r2SCAN predicts that the CeThN2BrCl (001) surface [P4mm] has a surface energy per unit area of 0.2 J m-2.
r2SCAN predicts that the (100) surface of CoPS [P213] (no spin) has a surface energy per unit area of 1.3 J m-2.
r2SCAN predicts that the Sr2Rh5B4 (021) surface [Fmmm] has a surface energy per unit area of 1.7 J m-2.
r2SCAN+rVV10 predicts that the tetragonal GeAs (301) surface has a surface energy per unit area of 0.6 J m-2.
r2SCAN+rVV10 gives the (0001) surface of alpha-MgCl2 [R-3m] a surface energy per unit area of 0.1 J m-2.
r2SCAN+rVV10 gives the La2C2Te (111) surface [P21/c] a surface energy per unit area of 0.6 J m-2.
r2SCAN+rVV10 predicts that the (001) surface of Na2Y3Au4 [I4/mmm] has a surface energy per unit area of 0.3 J m-2.
r2SCAN predicts that the Ta6CN2 (0001) surface [P-31m] has a surface energy per unit area of 2.9 J m-2.
PBE predicts that the Pa3As (221) surface [Pm-3m] has a surface energy per unit area of 1.5 J m-2.
r2SCAN predicts that the LiRh (0001) surface [P-6m2] (another cut) has a surface energy per unit area of 1.7 J m-2.
r2SCAN+rVV10 gives the (100) surface of LiAgO2 [C2/m] a surface energy per unit area of 0.6 J m-2.
r2SCAN+D4 predicts that the CdI (11-2) surface [C2/m] has a surface energy per unit area of 0.2 J m-2.